Computed values

r2SCAN predicts that MoO6PbTe (No. 113) has a density of 6.24 g/cm³, an energy above competing phases of 94 meV/atom and a cohesive energy of 4.65 eV/atom.